{"formula": "tetragonal SrCa2Au (110) surface", "sg": "P4mm, No. 99", "case": "10.6 Å thick", "xc": "DFT (PBEsol)", "γ_surf [J/m²]": 0.54}
{"formula": "SrGe2O5", "sg": "P-1", "case": "Sb substituting for Ge (site 1 of 3), 1 in 8", "xc": "DFT (PBEsol)", "substitution energy E_sub [eV]": 1.82}
{"formula": "cubic V2MoCr (110) surface", "sg": "Fm-3m, No. 225", "case": "10.5 Å thick", "xc": "DFT (PBEsol)", "calculated band gap [eV]": 0.00}
{"formula": "C40 vanadium disilicide (11-20) surface", "sg": "P6422, No. 181", "case": "7.6 Å thick", "xc": "DFT (r2SCAN)", "vacuum work function [eV]": 4.42, "experiment": "VSi2 (P6222): work function 3.2 eV (298 K)"}
{"formula": "orthorhombic SrMg4Zn", "sg": "Pmma, No. 51", "case": "neutral point defect Va_Sr, vs. pure elements, 48 atoms/cell", "xc": "hybrid DFT (HSE06)", "remark": "doubtful: it includes the strain energy of another functional's geometry", "defect formation enthalpy ΔHf [eV]": 2.07}
{"formula": "trigonal barium hydride nitride", "sg": "P-3m1, No. 164", "xc": "hybrid DFT (HSE06)", "calculated band gap [eV]": 2.35}
{"formula": "orthorhombic Pd13Cu3", "sg": "Amm2, No. 38", "case": "point defect Ni_Pd (site 3 of 7), sublattice concentration 1/26", "xc": "DFT (r2SCAN)", "DOS near EF (about ±0.4 eV) [states/eV per atom]": 1.208, "degree of spin polarisation around EF [%]": -20.40, "total spin magnetic moment of the cell [Bohr magnetons]": 6.021, "largest local spin magnetic moment μ_spin [Bohr magnetons]": 1.159}
{"formula": "tetragonal Pt5Pd2Zn", "sg": "I4/mmm, No. 139", "case": "point defect Au_Pt (next to 8 Pt and 4 Zn), sublattice concentration 1/25", "xc": "BLYP", "remark": "doubtful: it includes the strain energy of another functional's geometry", "substitution energy E_sub [eV]": 0.56}
{"formula": "orthorhombic La2YPt4Ga3", "sg": "C222, No. 21", "case": "point defect Al_Ga (8-fold site), sublattice concentration 1/9", "xc": "DFT (PBEsol)", "length of lattice vector a [angstrom]": 6.013, "b lattice parameter [angstrom]": 6.083, "c-axis lattice parameter [angstrom]": 11.16, "mean distance between the dopant and its 8 nearest neighbours [angstrom]": 2.870, "relative change in volume per atom [%]": 0.355}
{"formula": "monoclinic Mn2Fe3Ni2 (100) surface", "sg": "C2/m, No. 12", "case": "9.9 Å thick", "xc": "PET-OMat-S (machine-learned potential)", "remark": "not the ground state", "γ_surf [J/m²]": 2.38}
{"formula": "monoclinic Ga3AlB4N8", "sg": "Cm, No. 8", "case": "neutral point defect Va_Ga (site 1 of 2), supercell of 32 atoms", "xc": "rVV10", "remark": "doubtful: the moment doesn't fit the electron count, so bands are partly filled on this k-mesh", "total spin magnetic moment of the cell [Bohr magnetons]": 2.506, "largest local spin magnetic moment μ_spin [Bohr magnetons]": 0.398}
{"formula": "trigonal PbZnSeTe", "sg": "P3m1, No. 156", "case": "2D sheet, 1 monolayer", "xc": "r2SCAN+rVV10", "remark": "doubtful", "electron affinity χ [eV]": 4.30}
{"formula": "Ca3Cu8Ga3", "sg": "P-1", "case": "neutral Cu-on-Ca antisite (15-fold site), 28-atom cell, from the pure elements", "xc": "DFT (PBEsol)", "defect formation enthalpy ΔHf [eV]": 1.66}
{"formula": "monoclinic ScGa4Al3N8", "sg": "Cm, No. 8", "case": "neutral point defect Ga_Al (site 2 of 3), vs. pure elements, 32 atoms/cell", "xc": "r2SCAN+D3(BJ)", "defect formation enthalpy ΔHf [eV]": 1.92}
{"formula": "tetragonal BaIrPtGa2", "sg": "P4/nmm, No. 129", "xc": "r2SCAN-L", "DOS near EF (about ±0.2 eV) [states/eV per atom]": 0.446}
{"formula": "tetragonal TiNb14Al", "sg": "P4/mmm, No. 123", "case": "neutral point defect Va_Nb (site 4 of 5), supercell of 32 atoms", "xc": "DFT (r2SCAN)", "DOS near EF (about ±0.4 eV) [states/eV per atom]": 1.044}